| compound | method | remark | result |
|---|---|---|---|
| the gas-phase reaction SiH2Cl2 → SiCl2 + H2 | ωB97M(2)//PBE0-D3(BJ) | - | enthalpy of reaction at 298 K 147.3 kJ mol⁻¹ |
| bimolecular oxidative-addition reaction between Ru(C6H6)(g) and CH3CH2I(g) producing Ru(C2H5)(C6H6)I(g) | PBE0-D3(BJ)//ωB97X-D3(BJ) (ωB97X-V for some structures) | the same calculation in ωB97M-V missed its lab check on transition metals' reaction enthalpies | ΔH_rxn at 298 K -292.6 kJ mol⁻¹ |
| gas-phase reaction Sn(OMe)4 + NH3 → Sn(NH2)(OMe)3 + MeOH | r2SCAN-D4//PBE0-D3(BJ) | not checked against measurements | enthalpy of reaction at 298 K 18.5 kJ mol⁻¹ |
| the gas-phase reaction Ir(EtCp)(CO)2 + H2 → IrH(CO)2 + EtCpH | PBE0-D3(BJ) | not checked against measurements | enthalpy of reaction at 298 K 206.2 kJ mol⁻¹; reaction entropy ΔSr (298 K, 1 bar) 73 J/(mol K) |